a Ga dangling bond with three N back-bonds plus an added S atom near the interface between SiO2 and the polar faces of GaN (in the GaN, 0.7 Å away from interface 1 with SiO2, gallium face (0001)) was studied in DFT-HSE06 (remark: one site in one model; one charge is only metastable; a lower structure may be missing; the passivant also bonds to other atoms; the passivant doesn't stay bonded at the defect; the defect moves or rebonds away from this site; its rebonding leaves an atom further out short of a bond; its depth differs with its charge; this method missed its lab check), where its transition level above valence band of GaN (+5/+1) equals -0.15 eV.
interstitial H near the interface of Al2SiO5 on GaN(0001) (2.5 Å into the amorphous Al2SiO5 from interface 1, the Ga face, (0001), of GaN against Al2SiO5, bonded to 1 O at charge +1, bonded to 1 Al + 1 Si at charge -1) was studied in TASK (remark: one site in one model; one charge is only metastable; the same calculation in HSE06 missed its lab check), where its transition level above valence band of GaN (+1/0) equals 4.89 eV.
V_N near the interfaces of Si3N4 on polar-terminated GaN (a-Si3N4/GaN(000-1) N-face, interface 2, 2.2 Å into the a-Si3N4, site bonded to 3 Si) was studied in TASK (remark: one site in one model; one charge is only metastable; not converged with the cell's size; the same calculation in HSE06 missed its lab check), where its transition level above valence band of GaN (+1/0) equals 3.15 eV.